Simulation summary

r2SCAN meta-GGA predicts that a silicon–hydrogen defect pair (Si_{Al}–H_{i}) in sapphire (Al2O3) (charge -1, C3 symmetry, local vibrational mode: the 2nd highest of 2, a bend or wag of H across its bonds to Si and Al, 2-fold degenerate) has an isotope shift of the harmonic wavenumber (D in place of the defect's H) of -352.3 cm-1 and a harmonic H/D wavenumber ratio (D in place of the defect's H) of 1.364.
LAK on r2SCAN geometries gives an O atom (bonded to 2 In and 1 Ga; 3.06 Å from the defect) at interstitial H (charge -1; as a hydroxyl; nearest metals Ga at 2.4 Å, In at 2.5 Å, Ga at 3.0 Å, In at 3.3 Å and Ga at 3.3 Å) in amorphous indium gallium zinc oxide with an atomic ratio of In:Ga:Zn = 1:2:1 (remark: such values missed their lab check; a learned potential made the glass; metals trap two of the electrons, and in HSE06 such forms are almost never as stable as charge +1; includes a lasting rearrangement of the glass) a quadrupole coupling C_Q of ¹⁷O of 4.36 MHz.
rev-vdW-DF2 gives the reaction SiCl* + H* → HCl* + Si* on Si-terminated tetragonal MoSi2(112) (remark: the surface itself rearranges) a Si-Cl distance in the transition state (breaking bond) of 2.88 Å, a Cl-H distance in the transition state (forming bond) of 1.61 Å, a magnitude of the transition state's imaginary frequency (rigid slab) of 663 cm-1, a net Bader charge on the adsorbate in the transition state of -0.30 e and a zero-point correction to the forward barrier of -0.11 eV.
r2SCAN+rVV10 predicts that EtOH adsorbed on chlorinated monoclinic HfO2(-111), with 2.3 terminal Cl and 6.9 bridging Cl per nm² (adsorbed as the whole molecule, 0.76 per square nanometre) has a deformation energy of the surface of 0.64 eV, a deformation energy of the adsorbate of 0.05 eV, an interaction energy of the deformed adsorbate and surface of -1.30 eV and a nonlocal dispersion term of the adsorption energy of -0.28 eV.
r2SCAN meta-GGA predicts that nickel-site magnesium in NiSi [Pnma] (remark: not checked against measurements) has a solution energy (against bulk Mg and bulk Ni) of 2.84 eV.
DD-PBE0 on HSE06 geometries predicts that a boron–nitrogen defect pair (B_{Ga}–N_{i}) in wurtzite GaN (charge +2, spin 1/2, about Cs symmetry, nucleus: Ga with 4 N at 1.93 to 1.95 Å, 4.98 Å from the atom with the most spin) has a quadrupole coupling eQVzz/h of ⁶⁹Ga of -4.68 MHz and a net spin on the atom (in its Voronoi cell) of 0.001 electrons.
harmonic transition-state theory on rev-vdW-DF2 gives MoO2(CH3)I* + H* -> MoO2I* + CH4* on Mo (110) (remark: this method missed its lab check on barriers; the saddle is only one stage's, and another may be higher; DFT didn't follow the whole path) a log10 of the forward rate constant in s⁻¹ (200 °C, per site at unit coverages) of 6.3, a log10 of the forward rate constant in s⁻¹ (300 °C, per site at unit coverages) of 7.7 and a log10 of the forward rate constant in s⁻¹ (400 °C, per site at unit coverages) of 8.7.
LAK on r2SCAN geometries predicts that an O atom (bonded to 2 In and 1 Ga; 3.27 Å from the defect) at an O vacancy holding two H (charge +2; as one H on metal and a hydroxyl; the missing O was bonded to 3 In; nearest metals In at 2.1 Å, In at 2.5 Å, Zn at 2.8 Å, In at 2.9 Å and Zn at 3.4 Å) in amorphous In-Ga-Zn oxide (In:Ga:Zn = 4:2:3) (remark: such values missed their lab check; a learned potential made the glass) has a quadrupole coupling C_Q of ¹⁷O of 4.93 MHz.
DFT-LDA gives the polar Pca2₁ phase of ZrO2 with 6.25 cat.% Yb and compensating vacancies on 1.56% of O sites (fully relaxed, one Zr30Yb2O63 SQS, uniform shift-across (SA) switching path through Pbcm, O passing through the cation planes) (remark: not checked against measurements) a switching barrier of 136.1 meV per formula unit, an energy of the reversed state relative to the start, with the dopants left in place of 1.9 meV per formula unit and a spontaneous polarization (half the charge switched along c) of 66.6 μC/cm².
detailed balance with unit sticking on optB88-vdW//rev-vdW-DF2 gives F_ad on the Al/Rh-terminated (110) facet of RhAl (remark: the same calculation in rev-vdW-DF2 missed its lab check on binding energies) a log10 of the desorption rate constant in s⁻¹ (200 °C) of -36.3, a log10 of the desorption rate constant in s⁻¹ (300 °C) of -27.6 and a log10 of the desorption rate constant in s⁻¹ (400 °C) of -21.4.
r2SCAN with semicore states gives a Ga atom (bonded to 4 O at 1.82 to 1.85 Å) (the lower in coupling of 2 such) in In-Ga-O in the amorphous phase (In:Ga at. ratio 1:5) (pristine structure from quench run 2) (remark: such values missed their lab check; a learned potential made the glass) a quadrupole coupling C_Q of ⁷¹Ga of -10.4 MHz.
rev-vdW-DF2//r2SCAN+rVV10 gives MoCl5 adsorbed on a full inhibitor layer of methanesulfonic acid (bound by MeSO3H + OH* → CH3SO3* + H2O; 3.4 per nm²), less one molecule per cell, on amorphous SiO2 with 4.1×10¹⁴ OH/cm² (1.45 nm² of surface per supercell) (remark: not checked against measurements; one patch of a glass that a learned potential made; the slab has a lower form) a molecular adsorption energy (negative if bound) of -0.80 eV.